First-principles data

[PBEsol+U] MnHgCl2 (space group C2/m): maximum site-projected spin moment = 4.692 Bohr magnetons
[HSE12] MoSn3Te8 (space group P3m1) (remark: doubtful): maximum site-projected spin moment = 2.548 Bohr magnetons
[mBEEF] Cd₅V₄O₁₂ (space group C2/c, #15), fixed V₄Mn₅O₁₂ cell: maximum site-projected spin moment = 1.878 Bohr magnetons
[DFT-PBEsol] NiUBa₂O₆ (space group Fm3̄m, #225): maximum site-projected spin moment = 1.460 Bohr magnetons
[hybrid DFT (HSE06)] HoAs₂O₄Cl (space group P4/mmm, #123): maximum site-projected spin moment = 3.951 Bohr magnetons
[hybrid DFT (HSE06)] AmO₂ (space group P4₂/mnm, #136): maximum site-projected spin moment = 5.136 Bohr magnetons
[DFT (LDA)] VPtS4 (space group Cm), spins 120° spiral: maximum site-projected spin moment = 0.275 Bohr magnetons, E − E(FM start) = 7.230 meV per V atom
[mBJ] MoRaF₆ (space group R3̄m, #166): maximum site-projected spin moment = 1.776 Bohr magnetons
[AK13] Ca2MnSbO6 (space group C2/m), +1.2% shear strain between [001] and [010] (remark: not the ground state): maximum site-projected spin moment = 3.794 Bohr magnetons
[hybrid DFT (HSE06)] FePb₂SbO₆ (space group Fm3̄m, #225) (remark: not the ground state): maximum site-projected spin moment = 4.233 Bohr magnetons
[vdW-DF-C09] murdochite-type MnMg₆O₈, [001] axis strained uniaxially by +0.5%: maximum site-projected spin moment = 2.733 Bohr magnetons
[hybrid DFT (HSE06)] AgNdSeTe (space group R3̄m, #166): maximum site-projected spin moment = 2.856 Bohr magnetons
[hybrid DFT (HSE06)] NiCr2TiO6 (space group R3): maximum site-projected spin moment = 2.626 Bohr magnetons
[WC] MnMgSe₂ (space group P4̄m2, #115), at p = 1.5 GPa: maximum site-projected spin moment = 4.163 Bohr magnetons
[DFT (r2SCAN)] Ga₅RuU (space group P4/mmm, #123) (remark: not the ground state; doubtful): maximum site-projected spin moment = 2.049 Bohr magnetons
[DFT (LDA)] ludlockite Fe₄PbAs₁₀O₂₂, (001) in-plane biaxial strain of +0.5% (remark: not the ground state): maximum site-projected spin moment = 4.136 Bohr magnetons